Simulation summary

Cs3NiGe5 (No. 155) by r²SCAN -> magnetic moment 0.00 μB per atom
Cs2AgScBr6 (Fm-3m) by r2SCAN+rVV10 -> magnetic moment 0.00 μB per atom
Mn2BeSi3 (No. 99) by r²SCAN -> magnetic moment 0.00 μB per atom
LiCr2F6 (No. 136) by r²SCAN -> magnetic moment 0.78 μB per atom
CdMn2Cl6 (No. 162) by r2SCAN+rVV10 -> magnetic moment 0.00 μB per atom
Rb2NaVCl6 (Fm-3m) by r2SCAN+rVV10 -> magnetic moment 0.00 μB per atom
KHBPO5 (No. 9) by r²SCAN -> magnetic moment 0.00 μB per atom
ZrTi4N5 (No. 12) by GGA-PBE -> magnetic moment 0.00 μB per atom
beta-TlB3O5 by r2SCAN+rVV10 -> magnetic moment 0.00 μB per atom
alpha-SnS (Pnma) by rev-vdW-DF2 -> magnetic moment 0.00 μB per atom
HfCuIn (F-43m) by GGA-PBE -> magnetic moment 0.00 μB per atom
NaReO(PO4) (No. 15) by r²SCAN -> magnetic moment 0.00 μB per atom